TiN(100) (clean surface), reaction MoCl5 → MoCl4* + Cl* at a full inhibitor layer of acetone (bound by acetone → C3H5O* + ½ H2; 3.4 per nm²), less one molecule per cell,, lateral cell area 1.78 nm², under 10 Pa of gas by transition-state theory on r²SCAN+rVV10 (remark: not checked against measurements; from a constrained structure, not a true saddle; the product can fall back, so it assumes a further step that takes 1 s; with estimated vibrations) → lg(r_net / s⁻¹) per site, competing pathways excluded, T = 250 °C -8.3, lg(r_net / s⁻¹) per site, competing pathways excluded, T = 400 °C -6.3, lg(r_net / s⁻¹) per site, competing pathways excluded, T = 550 °C -5.1
clean C54-TiSi2(001), dimethylbis(methylcyclopentadienyl)hafnium adsorbed, surface cell area 1.57 nm² by transition-state theory on optB88-vdW//r²SCAN+rVV10 (remark: not checked against measurements; includes a rearrangement of the surface; the slab has a lower form) → Arrhenius E_a for molecular desorption at 250 °C 1.65 eV, log10 of the first-order rate constant for molecular desorption in s⁻¹ at 150 °C -1.4, log10 of the first-order rate constant for molecular desorption in s⁻¹ at 250 °C 2.3, log10 of the first-order rate constant for molecular desorption in s⁻¹ at 350 °C 4.9, log10 of the first-order rate constant for molecular desorption in s⁻¹ at 450 °C 6.7
bare Cu(111), (2,4-dimethylpentadienyl)(ethylcyclopentadienyl)ruthenium adsorbed on a full inhibitor layer of 3-hexyne (bound by hexyne → C6H9* + ½ H2; 2.7 per nm²), less one molecule per cell,, 1.48 nm² cell by transition-state theory on r²SCAN+rVV10 (remark: not checked against measurements; with estimated vibrations) → Arrhenius E_a for molecular desorption at 250 °C 0.83 eV, log10(ν_des / s⁻¹) for desorption of the intact molecule at 250 °C 18.9, log10 of the first-order rate constant for molecular desorption in s⁻¹ at 150 °C 8.9, log10 of the first-order rate constant for molecular desorption in s⁻¹ at 250 °C 10.9, log10 of the first-order rate constant for molecular desorption in s⁻¹ at 350 °C 12.1
native cobalt oxide, modelled as wurtzite CoO(0001) with 5.7 bridging OH/nm², reaction O-[C3H9Si]* + HfCl4 → O-HfCl3* + [C3H9Si]Cl at a full inhibitor layer of (dimethylamino)trimethylsilane (bound by SiMe3(NMe2) + H* → SiC3H9* + C2H7N; 2.8 per nm²), surface cell area 1.40 nm² by rev-vdW-DF2//r²SCAN+rVV10 (remark: not checked against measurements; other bonds change too; this method nearly closes the oxide's gap) → E(separated products) − E(separated reactants) -1.40 eV
amorphous SiO2 with 4.1 OH per nm², carrying the product of O-H* + Mo(MeCp)(CO)2(NO) → O-Mo(CO)2(NO)* + MeCpH, reaction Mo(CO)2(NO)* + H2 → MoH(CO)2(NO)* + H* (with that H on an atom that held the fragment), lateral cell area 1.45 nm², under 10 Pa of gas by transition-state theory on rev-vdW-DF2//r²SCAN+rVV10 (remark: not checked against measurements; one patch of a glass that a learned potential made; the product can fall back, so it assumes a further step that takes 1 s; the slab has a lower form; with estimated vibrations) → lg(r_net / s⁻¹) per site, competing pathways excluded, T = 150 °C -19.6, lg(r_net / s⁻¹) per site, competing pathways excluded, T = 250 °C -17.9, lg(r_net / s⁻¹) per site, competing pathways excluded, T = 350 °C -16.7, lg(r_net / s⁻¹) per site, competing pathways excluded, T = 450 °C -15.9
a-Ta2O5 (4.7 OH/nm²), reaction Mo(MeCp)(CO)2(NO) → Mo(CO)2(NO)* + MeCp* (Mo(MeCp)(CO)2(NO) = dicarbonyl(methylcyclopentadienyl)(nitrosyl)molybdenum), surface cell area 1.27 nm² by rev-vdW-DF2//r²SCAN+rVV10 (remark: not checked against measurements; one patch of a glass that a learned potential made; the slab has a lower form) → annealed-surface reaction energy, separated reactants to adsorbed products -0.10 eV
bare W(110), reaction MoOF4 → MoOF3* + F* at a full inhibitor layer of butanethiol (bound by BuSH → C4H9S* + ½ H2; 6.1 per nm²), 1.48 nm² cell by rev-vdW-DF2//r²SCAN+rVV10 (remark: not checked against measurements) → final-state energy with products adsorbed, relative to reactants at infinite separation -1.81 eV
clean Ru(0001) surface, reaction Hf(NMe2)4 → Hf(NMe2)3* + NMe2* (Hf(NMe2)4 = tetrakis(dimethylamido)hafnium) at a full inhibitor layer of 1-octanethiol (bound by OctSH → C8H17S* + ½ H2; 5.7 per nm²), surface cell area 1.57 nm² by rev-vdW-DF2//r²SCAN+rVV10 (remark: not checked against measurements; from a constrained structure, not a true saddle) → energy of the transition state with respect to the separated reactants 10.10 eV, surface reaction barrier starting from the adsorbed state 10.54 eV, ΔE_TS = E_TS(with inhibitor) − E_TS(without inhibitor), best site on each surface 12.66 eV
hydroxylated rutile SnO2(110) surface, terminal OH density 4.7 nm⁻² and bridging OH density 4.7 nm⁻², MoF6 adsorbed, surface cell area 1.29 nm² by r²SCAN+rVV10 (remark: includes a surface proton's move; sensitive to the slab's thickness) → shortest adsorbate–surface Mo–O distance (Mo of the adsorbate, O of the surface) 1.78 Å, shortest adsorbate–surface F–H distance (F of the adsorbate, H of the surface) 1.38 Å, relative lengthening of the molecule's most elongated Mo-F bond upon adsorption 9 %, q_Bader of the adsorbed molecule -0.59 e
H/Si0.5Ge0.5(100)-(2×1) (two H per dimer, one on each atom), (cyclopentadienyl)tris(dimethylamido)hafnium adsorbed, lateral cell area 1.22 nm², under 10 Pa of gas by transition-state theory on rev-vdW-DF2//r²SCAN+rVV10 (remark: not checked against measurements; one random arrangement of the alloy) → log₁₀ of the equilibrium fractional surface coverage of the undissociated molecule at 250 °C, reactions excluded -9.8
Mo(110) + (2×1)-O(3-fold hollow) at θ = 1/2, MoO2Cl2 adsorbed, surface cell area 1.12 nm² by optB88-vdW//r²SCAN+rVV10 (remark: not checked against measurements; a bond of the adsorbed molecule is much longer than in the gas) → energy of molecular adsorption, with negative values meaning bound -2.18 eV
a-HfO2 (6.7 OH/nm²), reaction [C3H7O]* + Hf(NMe2)4 → NMe2* + [C3H7O]Hf(NMe2)3 (Hf(NMe2)4 = tetrakis(dimethylamido)hafnium) at a full inhibitor layer of isopropanol (bound by iPrOH + OH* → C3H7O* + H2O; 5.0 per nm²), lateral cell area 1.19 nm², under 10 Pa of gas by transition-state theory on rev-vdW-DF2//r²SCAN+rVV10 (remark: not checked against measurements; from a constrained structure, not a true saddle; one patch of a glass that a learned potential made; the separated products may be too high; the top may be a constrained point on the way into the layer; with estimated vibrations) → lg(r_net / s⁻¹) per site, competing pathways excluded, T = 150 °C -33.2, lg(r_net / s⁻¹) per site, competing pathways excluded, T = 250 °C -28.4, lg(r_net / s⁻¹) per site, competing pathways excluded, T = 350 °C -25.0